Calculated properties

The band of the C-H stretch of CH2 bonded to C and N (the lower in wavenumber of 2 such; 2 modes per cell) at the reacting site after the step Hf(NEtMe)4 → Hf(NEtMe)3* + NEtMe* on bare α-quartz SiO2(0001), closed by siloxane bridges (1.4 nm² per periodic cell) was studied in r2SCAN+rVV10 (remark: the product may have lower forms), where its mean bond distance of the stretching bonds equals 1.105 Å and its longitudinal Cartesian force constant between the bonded atoms equals 26.3 eV/Å².